## NO adsorbate on TiN(111) capped with a saturated NH layer in place of the next N layer, intact molecule, surface coverage 1.08 nm^-2
RPBE results
remark: an idealized termination; a bond of the surface opens
shortest bond from adsorbate N to surface Ti: 1.93 Å

## NH2 adsorbed on hydroxylated anatase TiO2(001), with 4.7 terminal OH per nm², coverage 0.78 per nm², intact
r²SCAN+rVV10 results
remark: the real surface's reconstruction is left out
shortest bond from adsorbate N to surface Ti: 2.23 Å
largest change in N-H bond length on adsorption: -0.005 Å